DFT results

[HSE06 on r²SCAN geometries] amorphous In-Ga-Zn oxide (In:Ga:Zn = 1:1:2), metal with a share of the trapped electrons at an O vacancy (charge 0) (remark: such values missed their lab check; a learned potential made the glass; some sites may ionize in a larger cell; some sites include a lasting rearrangement of the glass): average magnitude of C_Q(⁶⁷Zn) over 10 such Zn sites = 19.8 MHz, minimum magnitude of the ⁶⁷Zn quadrupolar coupling constant C_Q over 10 sites where that atom is Zn = 9.0 MHz, largest absolute ⁶⁷Zn NQCC (C_Q) of 10 sites with Zn in that position = 40.0 MHz, 1σ spread in the magnitude of C_Q(⁶⁷Zn) across 10 Zn sites = 10.7 MHz